Q: What does PET-OMat-S (machine-learned potential) give for MoSbF$_{6}$ [P-3] (remark: not the ground state)?
A: The shear modulus (Hill average) is 14.89 GPa, the Young's modulus (Hill average) is 32.08 GPa, the highest zone-centre vibration of the computed cell is 583.3 cm⁻¹, the energy relative to the R-3 order is -1.923 meV/atom, the Poisson's ratio (Hill average) is 0.077 and the longitudinal speed of sound in a polycrystal is 2.934 km/s.

Task: estimate the hybrid DFT (HSE06) result for KCdCrBr$_{6}$ [P312] ((0001) plane strained biaxially by +0.5%).
Answer: lattice constant a 6.955 Å, lattice constant c 7.245 Å, density 3.736 g/cm³, mean distance to the nearest neighbour 2.646 Å, shortest distance from Br to its first shell of neighbours 2.525 Å and longest distance from Br to its first shell of neighbours 2.788 Å

Task: estimate the r²SCAN-L result for Mg$_{4}$Pt$_{2}$GaSn [P-6m2] ([1-100] axis strained uniaxially by +0.5%).
Answer: density of states within about 0.2 eV of the Fermi level 0.178 states/eV per atom

Task: estimate the RPA@r²SCAN result for Rb$_{2}$NaSbO$_{4}$ [I-4] (remark: doubtful: it includes the strain energy of another functional's geometry).
Answer: formation energy -1.76 eV per atom

Task: estimate the DFT (PBEsol) result for cubic Laves phase YCo$_{2}$.
Answer: magnetic moment 0.57 μB per atom
As measured, YCo2 (amorphous) has a saturation moment per atom of 1.07 μB (per Co atom, extrapolated to 0 K).

Q: What does DFT (PBEsol) give for FeNi5 [Cmmm]?
A: The magnetic moment is 0.96 μB per atom.

Task: estimate the HSE06+D3 result for SiI3At [Pmn21] (at 4 GPa).
Answer: computed smallest direct gap 2.269 eV and hole mass (harmonic mean over directions) 0.656 m_e

Task: estimate the DFT (r2SCAN) result for Zn$_{2}$Sc$_{3}$AlO$_{8}$ [R-3m].
Answer: electron effective mass 0.40 electron masses

Q: What does DFT (PBEsol) give for Zr5CdPb3 [P63/mcm] (-0.5% biaxial strain in the (0001) plane)?
A: The density of states within about 0.4 eV of the Fermi level is 0.751 states/eV per atom, the energy relative to the unstrained cell is 1.132 meV/atom and the mean in-plane stress, positive in tension is -1.307 GPa.

Q: What does vdW-DF3-opt2 give for C6Br4F8N2O6 [P-1] (remark: doubtful)?
A: The hole mass (harmonic mean over directions) is 3.818 m_e.

Q: What does MACE-MPA-0 (machine-learned potential) give for ScAgZnAl [F-43m]?
A: The volume is 17.2 Å³ per atom.

Q: What does DFT (r2SCAN) give for a free-standing 2D crystal of ordered Hf$_{0.5}$Zr$_{0.5}$STe (remark: doubtful: the k-mesh, or the interpolation on it, may be too coarse)?
A: The lowest optical phonon at the zone centre (negative if imaginary) is -104.3 cm⁻¹.

Q: What does hybrid DFT (HSE06) give for ordered PbHg$_{2}$S$_{0.5}$Se$_{2.5}$ [P3m1]?
A: The computed smallest direct gap is 0.582 eV.

Task: estimate the PET-OMat-S (machine-learned potential) result for Ti2MnAu9 [P4/mmm] (remark: without LO-TO splitting).
Answer: highest zone-center phonon 179 cm⁻¹

Task: estimate the PBEsol+DMFT result for CuCN$_{2}$ [R-3m] (-4.5% strain along [0001], no Poisson relaxation).
Answer: largest lasting moment of a d shell in the paramagnet 0.048 μB, largest instantaneous moment of a d shell 0.564 μB and mass enhancement of the quasiparticles 1.056

Task: estimate the AM05 result for LuFeNO [P4/mmm] (spins 90° spiral).
Answer: magnetic moment 0.00 μB per atom